DFT results

Crystal; Symmetry; System; Functional; Remark; Specific surface energy [J m-2]
Ag₃Au₃Ge₄Si₆P₁₂; R3m, No. 160; (02-21) surface; DFT-r2SCAN; may be polar; 0.97